Simulation summary

| formula | symmetry | system | functional | result |
|---|---|---|---|---|
| BN | F-43m | C on B's site next to C on B's site, charge +1, spin 1/2, about Cs symmetry, nucleus: N with 1 C at 1.45 Å and 3 B at 1.57 to 1.60 Å, 1.45 Å from the atom with the most spin | DD-PBE0 on HSE06 geometries | ¹⁴N isotropic hyperfine coupling constant -5.78 MHz; ¹⁴N anisotropic hyperfine constant b (A∥ = a + 2b) 1.29 MHz; ¹⁴N quadrupole coupling constant e²qQ/h 2.41 MHz; N↑ − N↓ in the atom's Voronoi cell 0.009 electrons |
| 2H-AlN | - | Sc_Al-V_Al complex, charge -2, spin 1/2, about C1 symmetry, nucleus: N with 4 Al at 1.88 to 1.90 Å, 2.89 Å from the atom with the most spin | DD-PBE0 on HSE06 geometries | ¹⁴N isotropic hyperfine coupling constant 3.97 MHz; ¹⁴N anisotropic hyperfine constant b (A∥ = a + 2b) 1.91 MHz; ¹⁴N quadrupole coupling constant e²qQ/h 0.05 MHz; N↑ − N↓ in the atom's Voronoi cell 0.032 electrons |
| wurtzite GaN | P63mc | Cd on Ga's site next to Zn on Ga's site, charge -1, spin 1/2, about C1 symmetry, nucleus: N with 3 Ga at 1.92 to 1.93 Å and 1 Zn at 2.02 Å, 3.07 Å from the atom with the most spin | PBEsol on HSE06 geometries | ¹⁴N isotropic hyperfine coupling constant 9.54 MHz; ¹⁴N anisotropic hyperfine constant b (A∥ = a + 2b) 6.23 MHz; N↑ − N↓ in the atom's Voronoi cell 0.126 electrons |
| beta-Si3N4 | P63/m | Hf on Si's site next to a vacancy of N, charge 0, spin 1/2, on the N site with 3 Si at a mean 1.73 Å, about Cs symmetry, nucleus: N with 3 Si at 1.72 to 1.73 Å, 3.82 Å from the atom with the most spin, mean of 2 alike | PBEsol on HSE06 geometries | ¹⁴N isotropic hyperfine coupling constant 4.25 MHz; ¹⁴N anisotropic hyperfine constant b (A∥ = a + 2b) 0.86 MHz; ¹⁴N quadrupole coupling constant e²qQ/h -2.10 MHz; N↑ − N↓ in the atom's Voronoi cell 0.015 electrons |